Computed values

r2SCAN run on titanium copper aluminum germanide (Ti3CuAl3Ge2) [P-62m] finished: shear modulus G = 72.3 GPa, Young's modulus E = 183 GPa, Poisson coefficient = 0.27, density = 5.27 g/cm³, bulk modulus of elasticity = 131 GPa, universal anisotropy = 0.21
r2SCAN run on intermetallic CaCuZn11 [C2/m] finished: volume = 15.1 Å^3/atom
r2SCAN run on Li2RhGe2 [R-3m] finished: intraband plasma frequency = 5.87 eV, Fermi-surface rms average of vF = 8.52 ×10⁵ m/s, ρ·λ = 12.9 ×10⁻¹⁶ Ω m², plasma frequency along the direction where it is lowest = 5.38 eV, Drude plasma energy (maximum over directions) = 6.10 eV, resistivity scaling figure of merit ρλ for the best axis = 12.1 ×10⁻¹⁶ Ω m²
r2SCAN run on zirconium gold boride (ZrAuB) [Cmcm] finished: elastic stiffness C11 = 281 GPa, elastic stiffness C12 = 150 GPa, elastic stiffness C13 = 135 GPa, elastic stiffness C22 = 262 GPa, elastic stiffness C23 = 127 GPa, elastic stiffness C33 = 338 GPa
r2SCAN run on lithium niobate [Pnma] finished: elastic stiffness C44 = 87.2 GPa, elastic stiffness C55 = 149 GPa, elastic stiffness C66 = 71.8 GPa
r2SCAN run on magnesium zirconium rhodium germanide (Mg2ZrRh4Ge) [P4/mmm] finished: ε″ (interband, 3 eV) = 14, ε″ (interband, 5 eV) = 12
r2SCAN+rVV10 run on YGeCl5 [C2/c] finished: energy above the hull (EAH) = 101 meV/atom, cohesive energy of the solid = 4.00 eV/atom, density = 2.86 g/cm³
r2SCAN run on intermetallic TiPt6Al [P4/mmm] finished: real dielectric function ε1(633 nm) = 13, dielectric loss factor ε″ at 633 nm wavelength = 36